First-principles data

| crystal | symmetry | case | theory | remark | result |
|---|---|---|---|---|---|
| BiRuSe | P2_1/c | missing Ru atom | r2SCAN with HSE06 band edges | further charges may be stable | unpaired electron number in the q = +1 state 1; unpaired electron number in the q = 0 state 0.00; unpaired electron number in the q = -1 state 1; unpaired electron number in the q = -2 state 0.00 |
| Gd3BiO7 | P-1 | neutral Bi vacancy, site 1b at 0 0 0.5, Bi-rich | r2SCAN | - | ΔEf 8.15 eV |